Computed values

Task: estimate the r2SCAN meta-GGA result for the (110) facet of AgNi2Si in P4/mmm, #123 (5.8 Å film).
Answer: specific surface energy 1.44 J/m²

Task: estimate the HISS result for a two-dimensional (2D) nanosheet of Ge2STe in Pmc2_1, #26 (1 layer).
Answer: ionization potential 4.74 eV

Q: What does r2SCAN+SOC give for the (010) facet of Au3Pd2La3 in Cmcm, #63 (10.5 Å film) (remark: doubtful: it includes the strain energy of another functional's geometry)?
A: The specific surface energy is 0.92 J/m².

Task: estimate the DFT-LDA result for Ti3TeSe2 in C2/m, #12 (remark: doubtful: it includes the strain energy of another functional's geometry).
Answer: ΔE_mix vs. P4/nmm TiTe and P4/nmm TiSe 10.84 meV/atom

Task: estimate the r2SCAN meta-GGA result for CrCs2F6 in Fm-3m, #225 (remark: doubtful: the cells may differ in a second way, such as a distortion that only some of them made, so their differences needn't come from the stated change).
Answer: average nearest-neighbour interatomic distance 2.132 Å and minimum interatomic distance 1.830 Å

Task: estimate the DFT (PBEsol) result for an Ag_Pd center (12-fold site) in InPd5Ge in P4/mmm, #123 (1 in 20).
Answer: energy of substitution 0.24 eV

Q: What does DFT (PBEsol) give for a film with its surfaces parallel to the (0001) planes of NiBa2F6 (about 9 Å thick (on the ordered crystal's own axes), with Pb for the outermost Ba)?
A: The ionization potential is 5.42 eV.

Task: estimate the r2SCAN+rVV10+SOC result for a neutral S-on-Pb antisite (site 1 of 2) in PbSnSSe in Cm (36-atom cell, from the pure elements) (remark: doubtful: it includes the strain energy of another functional's geometry).
Answer: energy of formation 1.73 eV

Task: estimate the SevenNet-0 (machine-learned potential) result for the (100) surface of Sr2O5I in C2 (9.1 Å film).
Answer: specific surface energy 0.94 J/m²

Task: estimate the r2SCAN+D3(BJ)-ATM result for GaZn8Ag2 in C2/m, #12.
Answer: calculated Eg 0.00 eV

Q: What does r2SCAN meta-GGA give for an Al_Fe center (site 2 of 3) in Fe3Sc in R-3m, #166 (11.1% Al)?
A: The lattice constant a is 4.988 Å, the c is 24.25 Å, the mean dopant-site bond length (CN = 6) is 2.511 Å and the relative change in volume per atom is 1.996 %.

Task: estimate the DFT-LDA result for an Ag_Ir center in PtIrCaSi2 in Cmme, #67 (1 in 6).
Answer: N(E) within ~0.4 eV of EF 0.369 states/eV per atom

Q: What does BLYP give for NiTa3 in Pm-3n, #223?
A: The N(E) within ~0.4 eV of EF is 1.010 states/eV per atom.

Q: What does HSE06 hybrid DFT give for a Va_In^{×} center (next to 2 P and 2 Sb) in In6NPSb4 in Pmm2, #25 (24-atom cell, from the pure elements) (remark: doubtful: it includes the strain energy of another functional's geometry)?
A: The energy of formation is 3.70 eV.

Task: estimate the r2SCAN+SOC result for a Mg_Ti center in GaTi2C MAX phase (1 in 16) (remark: doubtful: it includes the strain energy of another functional's geometry).
Answer: energy of substitution 2.40 eV

Q: What does HSE06 hybrid DFT give for the (100) facet of Cr3Mo4 in I4/mmm, #139 (4.5 Å film) (remark: doubtful: it includes the strain energy of another functional's geometry)?
A: The specific surface energy is 3.50 J/m².